{"formula": "ZrAsBr", "sg": "Pmmn, orthorhombic", "xc": "r²SCAN+rVV10", "net magnetization [μB per atom]": 0.00}
{"formula": "Nd6Mn4P4O7", "sg": "P-4m2, tetragonal", "xc": "r2SCAN meta-GGA", "remark": "4f moments left out", "net magnetization [μB per atom]": 0.00}
{"formula": "Ba2CrF6", "sg": "Cmce, orthorhombic", "xc": "r²SCAN+U", "remark": "the magnetic order is undecided", "net magnetization [μB per atom]": 0.44}
{"formula": "Ba2CrOsO6", "sg": "R3m, rhombohedral", "xc": "r2SCAN meta-GGA", "net magnetization [μB per atom]": 0.00}
{"formula": "Ce4B2N5", "sg": "C2/m", "xc": "DFT (PBE)", "net magnetization [μB per atom]": 0.16}
{"formula": "Li3Bi", "sg": "Pm-3n", "xc": "DFT (PBE)", "net magnetization [μB per atom]": 0.00}
{"formula": "NaCaV2Se4", "sg": "P2/m, monoclinic", "xc": "r²SCAN+rVV10", "remark": "the magnetic order is undecided", "net magnetization [μB per atom]": 0.62}
{"formula": "CsAcO2", "sg": "R-3m, rhombohedral", "xc": "r²SCAN+rVV10", "net magnetization [μB per atom]": 0.00}
{"formula": "Mn2Pt3In2", "sg": "Cmm2, orthorhombic", "xc": "r2SCAN meta-GGA", "net magnetization [μB per atom]": 0.00}
{"formula": "MoO2(SeO3)", "sg": "P21/c", "xc": "r²SCAN+U", "net magnetization [μB per atom]": 0.00}
{"formula": "NiBeP", "sg": "F-43m, cubic", "xc": "r2SCAN meta-GGA", "net magnetization [μB per atom]": 0.00}
{"formula": "MgP4", "sg": "C2/c, monoclinic", "xc": "r²SCAN+rVV10", "net magnetization [μB per atom]": 0.00}
{"formula": "CaLa2S4", "sg": "I-42d, tetragonal", "xc": "DFT (PBE)", "net magnetization [μB per atom]": 0.00}
{"formula": "La3Rh2Si3", "sg": "Cmcm, orthorhombic", "xc": "r2SCAN meta-GGA", "net magnetization [μB per atom]": 0.00}
{"formula": "BeTiN2", "sg": "P3m1, trigonal", "xc": "r2SCAN meta-GGA", "net magnetization [μB per atom]": 0.00}
{"formula": "BaYCuSe3", "sg": "P21/m, monoclinic", "xc": "HSEsol", "net magnetization [μB per atom]": 0.00}
{"formula": "Lu2HgTiO6", "sg": "R3", "xc": "r2SCAN meta-GGA", "net magnetization [μB per atom]": 0.00}
{"formula": "Sr3CaMn2FeO10", "sg": "I4mm, tetragonal", "xc": "r2SCAN meta-GGA", "remark": "the magnetic order is undecided", "net magnetization [μB per atom]": 0.14}
{"formula": "Cs2SnI2Br4", "sg": "I4/mmm, tetragonal", "xc": "r2SCAN meta-GGA", "net magnetization [μB per atom]": 0.00}
{"formula": "Lu3MgH6", "sg": "P-3m1, trigonal", "xc": "r2SCAN meta-GGA", "net magnetization [μB per atom]": 0.00}
{"formula": "CoPSe", "sg": "P213", "xc": "r2SCAN meta-GGA", "net magnetization [μB per atom]": 0.00}
{"formula": "RbNa3GeO3", "sg": "P21, monoclinic", "xc": "r2SCAN meta-GGA", "net magnetization [μB per atom]": 0.00}
{"formula": "BaB2O2F4", "sg": "C2", "xc": "HSE06 hybrid DFT", "net magnetization [μB per atom]": 0.00}
{"formula": "Gd6CoTe2", "sg": "P-62m", "xc": "r2SCAN meta-GGA", "net magnetization [μB per atom]": 5.18}
{"formula": "BAsO4", "sg": "C2221", "xc": "r2SCAN meta-GGA", "net magnetization [μB per atom]": 0.00}
{"formula": "Pb2FeTaO6", "sg": "C2/m, monoclinic", "xc": "r²SCAN+U", "net magnetization [μB per atom]": 0.00}
{"formula": "Li2Ni3CuGe2", "sg": "R3m, rhombohedral", "xc": "r2SCAN meta-GGA", "net magnetization [μB per atom]": 0.00}
{"formula": "WO3", "sg": "P6mm, hexagonal", "xc": "DFT (PBE)", "net magnetization [μB per atom]": 0.00}
{"formula": "LiCaBi", "sg": "F-43m, cubic", "xc": "r²SCANh", "net magnetization [μB per atom]": 0.00}
{"formula": "Ge5B2O9Te4", "sg": "P1, triclinic", "xc": "DFT (PBE)", "net magnetization [μB per atom]": 0.00}
{"formula": "MnFe2O4", "sg": "I-4", "xc": "r²SCAN+U", "net magnetization [μB per atom]": 0.71, "expt.": "MnFe2O4 (spinel, Fd-3m): saturation moment per atom = 0.657 μB (approximate)"}
{"formula": "Li2PtSe2", "sg": "Immm, orthorhombic", "xc": "r²SCAN+rVV10", "net magnetization [μB per atom]": 0.00}